DFT results

Crystal & Symmetry & System & Method & Cell volume per atom [Å³/atom] \\
\hline
rhombohedral BrSbSr2 & R-3m, rhombohedral & - & PBEsol+D3 & 34.4 \\
tetragonal HfInN2 & P4/nmm, tetragonal & superlattice, 2/2 stacking & DFT-r2SCAN & 12.2 \\